With r2SCAN, we obtain for an O atom (bonded to 1 In, 1 Ga and 1 Zn; 2.96 Å from the defect) at an O vacancy holding one H (charge -1; as H on metal; the missing O was bonded to 2 In and 1 Zn; nearest metals In at 2.0 Å, In at 2.1 Å, Zn at 2.7 Å, Zn at 3.5 Å and In at 3.6 Å) in amorphous InGaZnO4 of low density (5.53 g/cm³) (remark: such values missed their lab check; a learned potential made the glass; it may ionize in a larger cell; metals trap two of the electrons, and in HSE06 such forms are almost never as stable as charge +1) a ¹⁷O quadrupolar coupling constant C_Q of 5.07 MHz and a η (EFG) of 0.37.